intermediate of the gas-phase ligand exchange Rh(hfac)(CO)2 + AlH(CH3)2 → RhH(CO)2 + Al(hfac)(CH3)2, singlet, with both the old and the new bonds; hfac: hexafluoroacetylacetonate
functional: PW6B95-D3(BJ)//ωB97X-D3(BJ)
remark: not checked against measurements
enthalpy at 298 K relative to the separated reactants: -135.8 kJ/mol

the reactant complex of the gas-phase protolysis RuF5 + (CH3)3CNH2 → Ru((CH3)3CNH)F4 + HF, quartet
functional: ωB97M-V//ωB97X-D3(BJ)
remark: not checked against measurements
enthalpy at 298 K relative to the separated reactants: -239.3 kJ/mol